formula & symmetry & theory & electron band mass [m₀] \\
\hline
KHCl$_2$ & No. 166 & r2SCAN & 0.52 \\